First-principles data

Crystal; Symmetry; System; Method; Remark; Formation enthalpy [eV]
Zr5CuSn3; P63/mcm; neutral Cu interstitial, 36-atom cell, from the pure elements; DFT-LDA; doubtful: it includes the strain energy of another functional's geometry; 1.42
CdO; Fm-3m; neutral Cd vacancy, 32-atom cell, O-rich; r²SCAN; -; 2.07
TaNb3N4; Imm2; neutral Nb vacancy (site 1 of 2), 32-atom cell, from the pure elements; GGA-PBEsol; -; 2.38
ScB7N8; Cm, #8; neutral V_N defect (site 4 of 8), 48-atom cell, from the pure elements; rev-vdW-DF2; -; 5.99
SnOS; P2_13, #198; neutral V_S defect, 24-atom cell, from the pure elements; revPBE+D3(BJ); doubtful: it includes the strain energy of another functional's geometry; 1.80
Y3Sc2InN6; Pmm2; neutral N interstitial, 24-atom cell, from the pure elements; GGA-PBEsol; -; 1.85
Sn3GeSi2N8; Pm, #6; neutral Ge_Si defect (site 2 of 2), 28-atom cell, from the pure elements; PET-OMat-S (machine-learned potential); -; 2.06
BAs; I-4m2; neutral O interstitial, under -0.8% of biaxial strain in the (001) plane, 32-atom cell, B-rich; GGA-PBE; -; 0.07